Calculated properties

formula, symmetry, theory, shear modulus [GPa], Young's modulus [GPa]
Sr3Al2O6, Pa-3, r2SCAN+rVV10, 55, 141
AlCo3Fe2, Cmmm, DFT-r2SCAN, 122, 306
AlMn6Ge, C2/m, DFT-r2SCAN, 58, 139
W2B, I4/mcm, DFT-r2SCAN, 171, 442
TiNiKS3, P21/m, DFT-r2SCAN, 28, 69
Cu6LuO8, Fm-3m, r2SCAN+U, 46, 124
HfTa3N6, P21/m, DFT-r2SCAN, 150, 386
Ba3Sr4O7, Immm, DFT-r2SCAN, 46, 116